[HSE06 with r2SCAN's spin-orbit shift] monolayer TeO2 stacked on monolayer ZrSe2: calculated lower sheet's gap = 1.08 eV, calculated upper sheet's gap = 3.67 eV
[r2SCAN+D4] AsSe3 (space group C2/c), nonmagnetic calculation: volume = 30 Å³/atom
[HSE06 + spin-orbit coupling] junction between Ge and InAlP (6.25% In) grown on In0.25Ga0.75P(110): hole barrier from the first layer into the second = 1.79 eV, calculated first layer's gap = 0.561 eV, calculated second layer's gap = 2.19 eV
[r2SCAN+rVV10 with HSE06 band edges] I-42m Cu2CdSiTe4 (001)/Fm-3m BaO (100) stack: valence offset (film less substrate) = 1.38 eV, conduction offset (film less substrate) = -0.710 eV
[r2SCAN+rVV10] Pnma GaO2H (100) grown on C2/m Ga2O3 (100): work of separation = 0.638 J/m², shortest distance across = 1.99 Å, interface dipole = -0.440 eV
[r2SCAN+rVV10 with HSE06 band edges] Cmc21 Gd3GaO6 (110) with a Pm-3m YMg (100) overlayer (remark: this method failed a lab check: a barrier's change between two metals on one substrate; 4f levels left out): electron barrier = 1.14 eV, hole barrier = 4.18 eV
[r2SCAN+rVV10] Pa-3 SrN2O6(110) on I-42d AgGaTe2(110): work of separation = 0.210 J/m², shortest distance across = 2.10 Å, interface dipole = 0.142 eV
[r2SCAN+rVV10 with HSE06 band edges] F-43m InP (111)A/R-3m RbErS2 (0001) stack, fit 3 (remark: 4f levels left out): valence offset (film less substrate) = -1.02 eV, conduction offset (film less substrate) = -2.80 eV